With r2SCAN+rVV10//rev-vdW-DF2, we obtain for atomic oxygen adsorbed on the Rh(211) surface with 1.7 preadsorbed acetylacetonate ligands per nm² (1.78 nm² cell, acac: acetylacetonate) (remark: the same calculation in rev-vdW-DF2 missed its lab check on clean surfaces; the slab's lower magnetic state isn't used; the clean surface's cell may differ in width) a change in adsorption energy from the clean surface (positive if weaker) of -0.01 eV.